When Cs3Li3Bi2 in R-3m is calculated with GW (G₀W₀@PBEsol), the theoretical Eg^dir is 1.710 eV. We ran r2SCAN on Cd5Hg2S6Se in No. 44 (+2% uniaxial strain along [100]) and found that its theoretical Eg^dir is 0.726 eV. When YHBrI in P63mc (-2% uniaxial strain along [0001]) is calculated with LDA, the theoretical Eg^dir is 2.957 eV. When GeSiO4 in No. 9 is calculated with r2SCAN+D3(BJ), the theoretical Eg^dir is 5.338 eV. When SrIn2O4 in Pnma (-1.2% uniaxial strain along [001]) is calculated with HSE06, the theoretical Eg^dir is 3.559 eV. Measurements on unstrained SrIn2O4 (tunnel structure, Pnma) find a band gap of 3.6 eV. We ran HSE06 on InAl3P2Sb2 in Cm (-2% biaxial strain in the (001) plane) and found that its theoretical Eg^dir is 1.626 eV, its E(ε) − E(0) is 7.861 meV/atom and its direction-averaged in-plane stress σip (positive for tension) is -2.486 GPa. When BaMgC2O6 in R-3 is calculated with HSEsol, the theoretical Eg^dir is 6.273 eV. When CClF3 in Cmc21 (at 2 GPa) is calculated with rVV10, the theoretical Eg^dir is 6.276 eV. When Sc2InAlN4 in No. 10 (+3.6% uniaxial strain along [100], other dimensions held) is calculated with evGW0@PBEsol, the theoretical Eg^dir is 2.983 eV. When chalcopyrite copper gallium telluride is calculated with PBEsol, the theoretical Eg^dir is 0.341 eV. When it is measured, the band gap is 1.18 eV (chalcopyrite). When Mg3BN3 (magnesium boron nitride) in No. 123 (+1% uniaxial strain along [001]) is calculated with PBEsol, the theoretical Eg^dir is 0.491 eV. When Cd2SnO4 (cadmium orthostannate) in No. 12 is calculated with r2SCANh, the theoretical Eg^dir is 1.888 eV. When NaGeO6I in P312 (-2% biaxial strain in the (0001) plane) is calculated with TASK, the theoretical Eg^dir is 4.816 eV. When CaBi2O6 in No. 162 (on the lattice of SrBi2O6) is calculated with RS-DDH, the theoretical Eg^dir is 3.185 eV. We ran r2SCAN on RbNbTe2 in No. 187 and found that its theoretical Eg^dir is 0.750 eV. When RbLi2YCl6 in No. 148 (at 2 GPa) is calculated with revM06, the theoretical Eg^dir is 8.456 eV. When Mg2Cd5STe6 in R3m (+1.2% biaxial strain in the (0001) plane) is calculated with optB88-vdW, the theoretical Eg^dir is 0.398 eV. We ran HISS on In2Ga4PAs5 in P3m1 and found that its theoretical Eg^dir is 1.238 eV. We ran HSE06 on Al2SSe2 in No. 9 (+1% biaxial strain in the (010) plane) and found that its theoretical Eg^dir is 3.512 eV. We ran PBEsol on Cs2PbZn2O4 in No. 12 and found that its theoretical Eg^dir is 1.882 eV. When AgAlSe2 (silver aluminum diselenide) in No. 84 is calculated with GW (G₀W₀@HSE06), the theoretical Eg^dir is 4.560 eV. Experiment gives AgAlSe2 (chalcopyrite, I-42d) a band gap of 2.55 eV. When K2NaIrH6 in No. 225 (+0.8% biaxial strain in the (110) plane) is calculated with LDA, the theoretical Eg^dir is 2.381 eV. When Hg2InAlI4 in No. 1 (+0.75% biaxial strain in the (001) plane) is calculated with HSE06, the theoretical Eg^dir is 2.931 eV. When ilmenite-type LN in No. 148 is calculated with TPSSh, the theoretical Eg^dir is 5.083 eV. Measurements on LiNbO3 (R3c) find a smallest direct gap of 4.3 eV (single crystal, 298 K, direct transition).